DFT results

formula; symmetry; method; result
ZnCrO(PO4); C2/c; r2SCAN+U; "size of the Cr NMR quadrupolar coupling CQ 38.0 MHz; highest ν_NQR(Cr) 19.1 MHz; P-site Vzz 1.65 ×10²¹ V/m²; ηQ(P) 0.22"
La2Sc2Sb2P; I4/mmm; r2SCAN+rVV10; "size of the Sc NMR quadrupolar coupling CQ 49.7 MHz; highest ν_NQR(Sc) 10.6 MHz; Sb-site Vzz -2.45 ×10²¹ V/m²; ηQ(Sb) 0.00; size of the Sb NMR quadrupolar coupling CQ 32.1 MHz; highest ν_NQR(Sb) 9.63 MHz"